harmonic transition-state theory on rev-vdW-DF2 gives the Langmuir–Hinshelwood step Al(CH3)2* + RhCl(CO)2* → Al(CH3)2Cl* + Rh(CO)2* on Rh(211) (remark: this method missed its lab check on barriers; further bonds break past the saddle) a base-10 logarithm of the per-site forward rate constant in s⁻¹ at 200 °C and unit coverages of 9.9, a base-10 logarithm of the per-site forward rate constant in s⁻¹ at 300 °C and unit coverages of 10.3, a base-10 logarithm of the per-site forward rate constant in s⁻¹ at 400 °C and unit coverages of 10.6 and a log10 kb (s⁻¹ per site, unit coverages) at 300 °C of 10.0.
harmonic transition-state theory on optB88-vdW//rev-vdW-DF2 gives the reaction CH3OH* → CH3O* + H* on Mo(110) precovered with 2.3 acac per nm² (1.75 nm² cell, acac: acetylacetonate) (remark: the same calculation in rev-vdW-DF2 missed its lab check on clean surfaces' barriers; the layer has a lower arrangement that the search missed; the barrier may be too high, as the path starts above the reactants' lowest state) a base-10 logarithm of the forward reaction rate constant in s⁻¹ at 200 °C of 8.3, a base-10 logarithm of the forward reaction rate constant in s⁻¹ at 300 °C of 9.2, a base-10 logarithm of the forward reaction rate constant in s⁻¹ at 400 °C of 9.8 and a log10 kb (s⁻¹ per site, unit coverages) at 300 °C of -1.8.
harmonic transition-state theory on optB88-vdW//rev-vdW-DF2 gives the H2O* → OH* + H* step on the (0001) facet of Ru precovered with 1.3 DMPD per nm² (1.59 nm² cell, dmpd: 2,4-dimethylpentadienyl) (remark: the same calculation in rev-vdW-DF2 missed its lab check on clean surfaces' barriers) a base-10 logarithm of the forward reaction rate constant in s⁻¹ at 200 °C of 6.7, a base-10 logarithm of the forward reaction rate constant in s⁻¹ at 300 °C of 7.6, a base-10 logarithm of the forward reaction rate constant in s⁻¹ at 400 °C of 8.3 and a log10 kb (s⁻¹ per site, unit coverages) at 300 °C of 3.7.
harmonic transition-state theory on r2SCAN+rVV10//rev-vdW-DF2 gives the reaction Ir(acac)(CO)2* → Ir(CH3C(O)CC(CH3)O)(CO)2* + H* on Ir(211) precovered with 1.6 acac per nm² (1.82 nm² cell, acac: acetylacetonate) (remark: the same calculation in rev-vdW-DF2 missed its lab check on clean surfaces' barriers; the layer rearranges into a higher form than its reference, and a lower one may exist; the layer has a lower arrangement that the search missed; the search may have missed a lower arrangement of the layer; may be too fast, as any rise to the separated fragments isn't counted) a base-10 logarithm of the forward reaction rate constant in s⁻¹ at 200 °C of 10.4, a base-10 logarithm of the forward reaction rate constant in s⁻¹ at 300 °C of 11.0 and a base-10 logarithm of the forward reaction rate constant in s⁻¹ at 400 °C of 11.4.